Simulation summary

DFT-LDA predicts that a neutral missing bismuth atom (site 3 of 3) in Ge₄Bi₃InTe₁₀ in Pm (36-atom cell) has a density of electronic states g(E) within roughly 0.4 eV on either side of the Fermi level of 0.370 states/eV per atom.
HSEsol gives a neutral B vacancy in In2BPAs2 in Imm2 (30-atom cell) a density of electronic states g(E) within roughly 0.4 eV on either side of the Fermi level of 0.270 states/eV per atom.
r²SCAN+SOC predicts that Sc₆Ir₅Pt in Cmmm has a density of electronic states g(E) within roughly 0.4 eV on either side of the Fermi level of 0.331 states/eV per atom.
HSE predicts that Au substituting for Pt in La6Ir2PtNi in R3 (1 in 4) has a density of electronic states g(E) within roughly 0.4 eV on either side of the Fermi level of 0.632 states/eV per atom.